Computed values

We ran r2SCAN on triclinic CuNbO3F (No. 2) and found that its percent change of axes for 1 percent of volume (a) is 0.22, its percent change of axes for 1 percent of volume (b) is 0.64 and its percent change of axes for 1 percent of volume (c) is 0.02.
When 1T-TaS2 (P-3m1) is calculated with r²SCAN+rVV10, the percent change of axes for 1 percent of volume (a) is 0.13 and the percent change of axes for 1 percent of volume (c) is 0.74.
We ran r2SCAN on orthorhombic NbPt2 (No. 71) and found that its percent change of axes for 1 percent of volume (a) is 0.39, its percent change of axes for 1 percent of volume (b) is 0.24 and its percent change of axes for 1 percent of volume (c) is 0.37.
When tetragonal CoGa2Se4 (No. 82) is calculated with r2SCAN, the percent change of axes for 1 percent of volume (a) is 0.36 and the percent change of axes for 1 percent of volume (c) is 0.28.